Calculated properties

tetragonal ordered BaI₀.₅Cl₁.₅ (P4̄m2) by r2SCAN+rVV10 => volume per atom 36.1 Å³ per atom
Ni5Nb(PO4)6 (R3) by r2SCAN+U => volume per atom 12.0 Å³ per atom
orthorhombic ZrTiBi (Cmcm) by DFT-r2SCAN => volume per atom 21.5 Å³ per atom
monoclinic RbBa₂CrBr₈ (P2/m) by r2SCAN+U+rVV10 => volume per atom 35.0 Å³ per atom
monoclinic Ba₃CrTa₂O₉ (C2/m) by r2SCAN+U => volume per atom 14.0 Å³ per atom
rhombohedral Ni₃Zn₄ (R3̄m) by DFT-r2SCAN => volume per atom 12.7 Å³ per atom
Y4Rh (I41/amd) by DFT-r2SCAN => volume per atom 30.0 Å³ per atom
rhombohedral Y₅Sc₃Sb₈ (R3̄m) by r2SCAN+rVV10 => volume per atom 27.9 Å³ per atom